Simulation summary

[ωB97M-V/SMD//B3LYP-D4] H3PO4-mediated W–O bond scission in the WO3 model cluster WO2(OH)-OWO2OH in water, no further explicit waters, etchant at 1 mol/L, a path on which the metal first binds the new group (remark: this method missed its lab check; includes the metal's uptake of water; the metal may hold too few waters; forms with a further bridge, which can be much lower, were left out): ΔEel(separated reactants → product complex) = -45.9 kJ mol⁻¹
[HSE06] oxygen vacancy near the HfO2/Ge(001) interface, 0.2 Å into the amorphous HfO2 from interface 2, the lower (001) face of Ge against HfO2, at a site bonded to 2 Ge + 1 Hf (remark: one site in one model; the carrier is trapped on other atoms nearby): net spin polarization N↑ − N↓ in charge state +1 = 1 μB, shortest Ge-Hf distance across the vacancy in charge state +1 = 3.62 angstrom, Hirshfeld spin population of the most spin-polarized atom, Ge, charge state +1 = 0.18 μB
[r²SCAN] IrO2 in P42/mnm, rutile-type structure, in tension along [001], other stresses relaxed (remark: run without spin, though a magnetic state lies lower at the highest stress; past the first instability in r2SCAN): E_strain at tensile strain ε = 15% = 350.5 meV per atom, E_strain at tensile strain ε = 17.5% = 451.4 meV per atom, E_strain at tensile strain ε = 20% = 549.9 meV per atom
[DD-PBE0 on HSE06 geometries] 4H-silicon carbide, Sc_Si-Cl_C complex, 4H polytype, charge +1, spin 1/2, on the quasi-cubic site of C and the quasi-cubic site of Si, about Cs symmetry, nucleus: Si with 4 C at 1.88 to 1.90 Å, 3.31 Å from the atom with the most spin: net spin within the atom's Voronoi cell = 0.019 electrons
[HSE06] O interstitial near the amorphous HfO2/amorphous In2O3 interface, 0.3 Å into the amorphous HfO2 from interface 2, bonded to 1 Hf + 2 O at charge +2, bonded to 3 Hf at charge -2 (remark: one site in one model; this method missed its lab check): one third of the trace of the 17O hyperfine tensor A, atom with the most spin, charge state +1 = -53.1 MHz
[optB88-vdW//rev-vdW-DF2] the reaction Ni(CH2CHCH2)(Cp)* → Ni(cyclo[CCHCHCHCH])(CH2CHCH2)* + H* on Ni-terminated δ-Ni2Si(100) (axes b < a < c) (remark: the same calculation in rev-vdW-DF2 missed its lab check; an adsorbate's ring lies on the surface, and has nearly left its metal; close to its periodic image, so may depend on the cell's size; the barrier may be too low, as DFT didn't follow the whole path): ETS − EIS, with the adsorbed reactant as initial state = 1.50 eV
[PBEsol on rescaled r²SCAN geometries] titanium monosilicide in Pnma, freestanding 2.93 nm (100) film, 36 atomic layers, both faces Ti-terminated and cut 0.86 Å above the next Si layer (remark: this method missed its lab check on elements' work functions): electron work function = 2.99 eV
[PBEsol on HSE06 geometries] monoclinic hafnium oxide in P21/c, V_O-W_Hf complex, charge 0, spin 1, on the O site with 4 Hf at a mean 2.20 Å, about C1 symmetry, nucleus: Hf with 6 O at 2.06 to 2.19 Å, 3.32 Å from the atom with the most spin: net spin within the atom's Voronoi cell = 0.018 electrons
[r²SCAN] non-crystalline In-Zn oxide of metal composition In:Zn = 2:1, Zn atom (with a share of the trapped electrons; neighbours O at 1.97, 2.07 and 2.14 Å; nearest metal In at 2.60 Å; 1.72 Å from the defect) at an O vacancy (charge 0; the missing O was bonded to 1 In and 2 Zn; nearest metals Zn at 1.7 Å, In at 1.8 Å, Zn at 2.4 Å, In at 3.5 Å and In at 3.5 Å) (remark: a learned potential made the glass; includes a lasting rearrangement of the glass): number of s electrons gained within the atom's sphere on introducing the defect = 0.07
[PBEsol on HSE06 geometries] orthorhombic Hf0.5Zr0.5O2(100) on amorphous SiO2, O vacancy with added Cl (charge -1; 0.1 Å into the amorphous SiO2 from the interface; nearest its centre are Cl at 0.0 Å, Hf at 2.5 Å and Zr at 2.5 Å) in a stack (remark: atoms' shifts narrowly missed their lab check; one small model of the interface; the alloy is an ordered stand-in; includes a wider rearrangement of the stack; atoms move off their sites): initial-state shift in the 4f binding energy of one hafnium atom caused by the defect centered 2.5 Å away = -0.37 eV, initial-state shift in the 3d binding energy of one zirconium atom caused by the defect centered 2.5 Å away = -0.23 eV, initial-state shift in the 1s binding energy of one oxygen atom caused by the defect centered 2.6 Å away = -0.36 eV, initial-state shift in the 1s binding energy of one oxygen atom caused by the defect centered 2.7 Å away = -0.57 eV, initial-state shift in the 1s binding energy of one oxygen atom caused by the defect centered 2.8 Å away = -0.38 eV, initial-state shift in the 1s binding energy of one oxygen atom caused by the defect centered 2.9 Å away = -1.68 eV
[r²SCAN with HSE06 band edges] rhombohedral perovskite lanthanum aluminate, Pb_Al center (remark: this method missed its lab check): most positive stable charge = 1 e, lower end of the stable charge-state range = -1 e
[r²SCAN ΔSCF on r²SCAN+rVV10 geometries] α-cristobalite SiO2(101) with 4.9 Q³ silanols/nm², N atom (in C8H17N2Ni; bonded to 2 C and Ni; accepting an H bond from O; one of 2 alike) of the adsorbed product of the step O-H* + Ni(iPr-amd)2 → O-Ni(iPr-amd)* + HiPr-amd (iPr-amd = N,N'-diisopropylacetamidinato), coverage 0.61 per nm² (remark: its lab check passed, but had no case like this; the product may have lower forms): N 1s core-level binding energy (CLBE, from the surface's pre-adsorption vacuum level, aligned to one measured peak) = 403.63 eV
[HSE06 on r²SCAN geometries] non-crystalline Ga-Zn oxide of metal composition Ga:Zn = 5:1, O atom (bonded to 3 Ga; 3.04 Å from the defect) at an O vacancy (charge 0; the missing O was bonded to 3 Ga; nearest metals Ga at 1.4 Å, Ga at 1.6 Å, Ga at 2.6 Å, Ga at 3.3 Å and Ga at 3.3 Å) (remark: such values missed their lab check; a learned potential made the glass; includes a lasting rearrangement of the glass): nuclear quadrupole coupling constant C_Q of ¹⁷O = 6.06 MHz
[HSE06 on r²SCAN geometries] aluminum nitride in P63mc, cleavage along a (10-10) plane doped with C at N sites, wurtzite structure, 1.62 C per nm² or 1 per 4 primitive cells of the plane, neutral cell, cut between atomic planes 1.79 Å apart, with Al and N outermost on both sides (remark: not checked against measurements; may depend on the slab's thickness): change in relaxed work of separation per C atom (bulk-to-surface segregation energy, negative if embrittling) = -0.83 eV, relative change in relaxed work of separation with respect to the pure crystal = -4.6 %, relaxed cleavage energy (sum over both faces) = 4.46 J/m²
[r²SCAN] Ge-doped AlAs (F-43m, 6.25% of As sites substituted, 1.4×10²¹ cm⁻³), periodic array of neutral dopants, at the undoped r2SCAN lattice, no spin-orbit coupling (remark: not checked against measurements): Fermi level position below the valence band maximum of the undoped host at the same hole concentration with a jellium background = 0.227 eV
[r²SCAN+rVV10] a 2-atom Nb cluster on bare RuAl(110), lowest form found, unreacted with the surface (remark: this method missed its lab check; the program warned about an electronic state; the slab's magnetism may be an artefact): cluster binding energy per atom vs. separated adatoms on the surface (positive = bound) = -0.22 eV, energy required to detach a single atom from the cluster onto the bare surface as an isolated adatom = -0.44 eV, formation energy per metal atom (reference: bulk metal) = 0.65 eV, per-atom atomization energy of the supported cluster, to free atoms and the bare surface = 6.11 eV